DFT results

With PBEsol, we obtain for NaLiAg₄Cl₆ in #65 a mean electron effective mass of 0.30 m_e. With PET-OMat-S (machine-learned potential), we obtain for Y₃PdZn₃Ge₂ in #189 a lowest optical phonon at the zone centre (negative if imaginary) of 94.71 cm⁻¹. Calculations on Y3Pd2 in P4/mbm with PBEsol (remark: without LO-TO splitting) yield a highest zone-center phonon frequency of 166 cm-1. Calculations on Y2Ga6As3N5 in Amm2 with PET-MAD-S 1.6 (machine-learned potential) yield a shear modulus (Hill average) of 56.46 GPa, a Young's modulus (Hill average) of 145.3 GPa, a highest zone-centre vibration of the computed cell of 656.0 cm⁻¹, a Poisson's ratio (Hill average) of 0.287, a longitudinal speed of sound in a polycrystal of 5.772 km/s and a transverse speed of sound in a polycrystal of 3.156 km/s. With HSE06, we obtain for a (010) thin film of RbCo₃O₆ (with a thickness of about 13 Å, orientation given in the ordered crystal's own axes) (remark: doubtful) a work function of 6.16 eV. Calculations on Hg₂AlGa₃Se₄Te₄ in #5 with GAM (remark: doubtful: it includes the strain energy of another functional's geometry) yield a formation energy of -0.25 eV/atom. Calculations on a Cu_Zn center (site 5 of 6) in Cd₂Zn₆S₅Te₃ in #156 (substitution level 1/18) with SevenNet-l3i5+D3(BJ) (machine-learned potential) yield a substitution energy of 0.93 eV. Calculations on α-ThSi2-type CaSi₂ with LDA yield a density of states within about 0.4 eV of the Fermi level of 0.289 states/eV per atom. With PET-OMat-S (machine-learned potential), we obtain for the (001) surface of TiTaSb in #139 (thickness t = 21.4 Å) a surface energy of 0.58 J/m2. Calculations on the (101) surface of Ag₃Cu₇ in #123 (thickness t = 11.2 Å) with optPBE-vdW yield a density of states within about 0.2 eV of the Fermi level of 0.266 states/eV per atom. With r2SCAN, we obtain for a Ge_As center (site 4 of 4) in Ga₃Al₂PAs₄ in #1 (substitution level 1/12) a lattice constant a of 3.982 Å, a lattice constant b of 5.626 Å, a lattice constant c of 10.54 Å, a mean distance from the doped site to its 4 nearest neighbours of 2.421 Å and a change in volume per atom of 0.190 %. Calculations on the (100) surface of Ag₇Al in #139 (thickness t = 6.1 Å) with PBEsol yield a work function of 4.44 eV. With r2SCAN, we obtain for a V_Co[0] center in RuRh₃Co₂Al₆ in #123 (relative to the pure elements, supercell of 48 atoms) a formation energy of 1.43 eV. With mBEEF, we obtain for AgHg₂InSe₃S in #8 an energy of mixing from AgHg2InS4 and AgHg2InSe4 in the I-42m structure of 2.393 meV/atom. Calculations on the (010) surface of TaNiGe in Pnma (5.6 Å film) with r2SCAN+rVV10 yield a density of states within about 0.2 eV of the Fermi level of 0.676 states/eV per atom. Experiment gives GeBi2Te4 (R-3m) a band gap of 0.23 eV. Calculations on GeBi2Te4 in R-3m with LDA yield a calculated widest gap near the Fermi level of 0.585 eV and a calculated gap between filled and empty levels of 0.585 eV.